Task: estimate the HSE result for a film, in (110) orientation, of NbWMo (~8 Å slab cut parallel to {10-10} of the hexagonal parent structure, with Ta occupying the outermost W sites).
Answer: work function 3.77 eV